Calculated properties

| Crystal | System | Method | Remark | Result |
|---|---|---|---|---|
| InGaZnO4 with an amorphous structure | O atom (bonded to 2 In and 1 Ga; 3.14 Å from the defect) at interstitial H (charge -1; as H on metal; nearest metals In at 1.9 Å, In at 2.2 Å, Ga at 2.6 Å, Ga at 2.6 Å and Zn at 2.8 Å) | HSE06 on r2SCAN geometries | such values missed their lab check; a learned potential made the glass; usually not the lowest form at this charge | ¹⁷O quadrupolar coupling constant C_Q 5.73 MHz |
| a-InGaZnO (In:Ga:Zn = 10:1:1) | O atom (bonded to 3 In; 3.80 Å from the defect) at interstitial H (charge +1; as a hydroxyl; nearest metals In at 2.5 Å, In at 2.6 Å, In at 2.8 Å, In at 2.9 Å and In at 2.9 Å) | DFT (r2SCAN) | such values missed their lab check; a learned potential made the glass; the structure isn't a minimum in HSE06; includes a lasting rearrangement of the glass | ¹⁷O quadrupolar coupling constant C_Q -3.91 MHz; EFG asymmetry parameter η 0.85 |